Simulation summary

| Crystal | System | Functional | Remark | Result |
|---|---|---|---|---|
| H⁺ dissociation from aqueous [MoO₃(H₃SiO₄)]⁻ to form [MoO₃(H₂SiO₄)]²⁻ | ligand, in any protonation state: silicate | PBE0-D3(BJ)/SMD//B3LYP-D4 with 12 explicit outer waters | the same calculation in ωB97M-V/SMD missed its lab check; the method's mean absolute error on like measurements is 2.2 log units | pKa at 25 °C 10.1 |
| bare TiSi₂ (C54) (001) | reaction butanal → C4H7O* + H* (by C-H scission), 1.57 nm² cell | rev-vdW-DF2//r2SCAN+rVV10 | r2SCAN+rVV10 missed its lab check on barriers; other bonds change too; the adsorbed molecule has a nearly broken bond; the slab has a lower form | activation barrier (from the adsorbed state) 0.71 eV |